Calculated properties

Task: estimate the HSE06 on r2SCAN geometries result for an O atom (bonded to 3 In; to 4 In without the defect; 3.21 Å from the defect) at an O vacancy (charge +2; the missing O was bonded to 4 In; nearest metals In at 2.2 Å, In at 2.5 Å, In at 2.9 Å, In at 3.0 Å and In at 3.6 Å) in am-In2O3 (remark: such values missed their lab check; a learned potential made the glass).
Answer: ¹⁷O quadrupolar coupling constant C_Q 3.82 MHz

Q: What does RPBE on rescaled r2SCAN geometries give for a free-standing 0.61 nm thick (100) film of Al3Sc (Pm-3m) (3 atomic layers, both faces Al-terminated, with 6 H atoms/nm² adsorbed in an ordered layer on the top face, 300 K, current along [011]) (remark: not checked against measurements)?
A: The width-normalized ballistic conductance at ΔE_F = -0.2 eV is 5.71 G₀/nm, the width-normalized ballistic conductance at ΔE_F = -0.1 eV is 5.53 G₀/nm, the width-normalized ballistic conductance at ΔE_F = +0.1 eV is 5.20 G₀/nm and the width-normalized ballistic conductance at ΔE_F = +0.2 eV is 4.62 G₀/nm.

Task: estimate the r2SCAN result for an In atom (bonded to 5 O; 3.12 Å from the defect) at an O vacancy (charge +2; the missing O was bonded to 1 In, 1 Ga and 1 Zn; nearest metals In at 2.5 Å, Zn at 2.7 Å, Ga at 2.8 Å, Zn at 3.0 Å and In at 3.1 Å) in low-density a-InGaZnO4 model with ρ = 5.24 g·cm⁻³ (remark: not checked against measurements; a learned potential made the glass; without the cell's charged background, about 0.2 eV higher per unit of positive charge; with the core hole its sign may differ).
Answer: In 1s BE shift (initial state only) vs. mean In BE of the defect-free film -0.03 eV and In 1s binding energy shift in the initial-state approximation, relative to the same atom without the defect 0.16 eV

Task: estimate the LAK with a full core hole on r2SCAN geometries result for an O atom (neighbours Ga at 1.83 Å (which has 4 O), Zn at 1.89 Å (4 O), Zn at 1.95 Å (4 O)) in amorphous multicomponent oxide with In, Ga and Zn cations in a mole ratio of 1:3:6 (defect-free, melt-quenched sample 2, broadened by 1 eV, energy scale aligned to the experimental peak of ZnO) (remark: such values missed their lab check; a learned potential made the glass).
Answer: onset energy of the oxygen K-edge NEXAFS spectrum at the 0.25 Mb level 532.27 eV, E_centroid (O K-edge XAS, 528–548 eV) 538.64 eV, O K-edge XANES peak energy (peak 1 of 3) 534.5 eV, O K-edge XAS peak position (peak 2 of 3) 538.0 eV and energy position of peak 3 of 3 in the O K-edge absorption spectrum 547.1 eV

Q: What does RPBE on rescaled rev-vdW-DF2 geometries give for the Pd(100) slab with a single Ag-for-Pd substitution at 1.9 Å depth (remark: the same calculation in rev-vdW-DF2 missed its lab check on pure metals)?
A: The Ag_Pd defect formation energy with chemical potentials from solid Ag and solid Pd is -0.04 eV and the energy of segregation from the corresponding site 3.9 Å deep to this site (negative if favorable) is -0.03 eV.

Q: What does RPBE//rev-vdW-DF2 give for the reaction cyclo[CCH2CH2CH(O)CHCH2CH2CH]* → cyclo[CCH(O)CH2CH2CCHCH2CH2]* + H* on Rh(211) (remark: not checked against measurements)?
A: The ΔE_rxn (species adsorbed separately) is 0.31 eV.

Q: What does ωB97M-V/SMD//B3LYP-D4 with no outer waters give for the aqueous species Fe(C2H4NO2)(H2O)4²⁺ (octahedral, sextet, ligand bound by 1 O on N and 1 carbonyl O, protonated at amide N; ligand, in any protonation state: acetohydroxamate)?
A: The E(HOMO) is -9.511 eV, the lowest unoccupied MO energy (orbital may be spatially diffuse) is -2.050 eV, the ΔG_solv (implicit solvent) is -867.5 kJ mol⁻¹ and the dipole moment about the center of mass is 6.16 D.

Task: estimate the scalar-relativistic r2SCAN result for an isolated system of one neutral phosphorus atom and one neutral yttrium atom (zero of energy at infinitely separated atoms, lowest electronic state obtained) (remark: not checked against measurements).
Answer: interatomic potential energy U(r) at r = 0.5 Å 1155.0 eV, interatomic potential energy U(r) at r = 0.6 Å 651.2 eV, interatomic potential energy U(r) at r = 0.7 Å 401.8 eV, interatomic potential energy U(r) at r = 0.8 Å 264.5 eV, interatomic potential energy U(r) at r = 0.9 Å 176.2 eV and interatomic potential energy U(r) at r = 1 Å 116.5 eV

Q: What does LDA on r2SCAN+rVV10 geometries give for a substrate-free ZrO2 film 5 cation layers thick, cut parallel to the (101) plane of the tetragonal P42/nmc crystal (indexing cell 3.6 × 3.6 × 5.2 Å, biaxial strain: +1.5%, adsorbates: none) (remark: not checked against measurements; it may have no barrier to the lower form; only metastable)?
A: The specific surface energy (mean of both faces, relative to the equally strained crystal) is 1.5 J/m², the energy relative to the unstrained bulk monoclinic (P21/c) phase is 513.4 meV per cation and the magnitude of the vacuum-level step across the film is 0.01 eV.

Q: What does transition-state theory on rev-vdW-DF2//r2SCAN+rVV10 give for the reaction [I]* + Hf(NMe2)4 → NMe2* + [I]Hf(NMe2)3 (Hf(NMe2)4 = tetrakis(dimethylamido)hafnium) at a full inhibitor layer of iodoethane (bound by EtI → C2H4* + I* + ½ H2; 2.5 per nm²) on bare Ru(0001) (1.57 nm² cell, gas at 10 Pa) (remark: not checked against measurements; from a constrained structure, not a true saddle; the products lie above the transition state; with estimated vibrations)?
A: The log10 of the net rate per site in s⁻¹ at 150 °C, ignoring competing reactions is -18.8, the log10 of the net rate per site in s⁻¹ at 250 °C, ignoring competing reactions is -16.5 and the log10 of the net rate per site in s⁻¹ at 350 °C, ignoring competing reactions is -14.9.

Q: What does HSE06 give for an O dangling bond (backed by one Si) near the interface of SiO2 on the polar faces of 4H-SiC (3.3 Å from interface 1 on the amorphous SiO2 side, Si-face (0001) 4H-SiC/SiO2 interface) (remark: one site in one model; this method missed its lab check)?
A: The vertical charge transition level (charge 0 to -1) above the valence-band maximum of 4H-SiC is 2.31 eV, the lattice relaxation energy following the vertical 0 → -1 transition is 1.22 eV, the vertical charge transition level (charge -1 to 0) above the valence-band maximum of 4H-SiC is 0.14 eV, the lattice relaxation energy following the vertical -1 → 0 transition is 0.95 eV and the mass-weighted structural difference between the equilibrium geometries in charge states 0 and -1 is 2.2 amu^½ Å.

Task: estimate the PBEsol + Landauer transport result for Co at the Σ5 (210)[001] symmetric tilt grain boundary of Ir (fcc) (substitutional at Ir site, 6.05 solute atoms/nm²) (remark: the same calculation in r2SCAN missed its lab check on pure metals' clean boundaries; the functionals differ widely on the added resistance; what a magnetic solute adds depends strongly on the functional; may not be converged).
Answer: RA of the spin-up channel alone 1.37 fΩ m² and specific resistance, ↓ spin channel only 1.17 fΩ m²

Q: What does r2SCAN+rVV10 give for the reaction Si(nBu)(OH)3 → Si(nBu)(OH)2* + OH* (Si(nBu)(OH)3 = butyltrihydroxysilane) on amorphous HfO2 with 6.7 OH per nm² (1.19 nm² cell) (remark: one patch of a glass that a learned potential made; other bonds change too)?
A: The partial charge of the reacting Hf atom at the transition state from Bader analysis is 2.73 e and the partial charge of the reacting Si atom at the transition state from Bader analysis is 3.19 e.

Q: What does rev-vdW-DF2 give for the reaction CHNH* → CNH* + H* on Mo(110)?
A: The C-H bond length in the transition state (breaking bond) is 1.43 Å, the rigid-slab imaginary frequency at the first-order saddle point, given as a positive number is 882 1/cm, the net Bader charge on the adsorbate in the activated complex is -1.09 e and the ZPE correction to E_a,fwd is -0.16 eV.

Q: What does r2SCAN give for the asymmetric 27.8° grain boundary (2 -8 7)/(-10 4 1) (Σ13) in fcc Cu?
A: The area-normalized excess volume is 0.16 Å and the minimum Cu-Cu distance is 2.30 Å.

Task: estimate the transition-state theory on HSE06-D3(BJ)//r2SCAN+rVV10 result for the reaction O-H* + CoCp2 → O-Co(C5H5)* + CpH (CoCp2 = bis(cyclopentadienyl)cobalt) on a-SiO2 (4.1 OH/nm²) (lateral cell area 1.45 nm², under 10 Pa of gas) (remark: r2SCAN+rVV10 missed its lab check on sticking probabilities; a spin crossing wasn't calculated; one patch of a glass that a learned potential made; other bonds change too; the slab has a lower form).
Answer: k_B T² d ln k/dT for the reaction from the adsorbed state at 250 °C 1.00 eV, log10 of the rate constant from the adsorbed state in s⁻¹ at 250 °C 2.4, log10(k_rev/s⁻¹) at 250 °C 7.1 and log10 of the reaction probability per surface collision at 250 °C -6.4